triclinic TaNb38O40 (tantalum niobium oxide) (space group P1, triclinic) | r²SCAN | shear modulus G 143 GPa | modulus of elasticity in tension 362 GPa
orthorhombic Cd4ZnO5 (cadmium zinc oxide) (space group Cmc2_1, orthorhombic) | r2SCAN+rVV10 | shear modulus G 36 GPa | modulus of elasticity in tension 98 GPa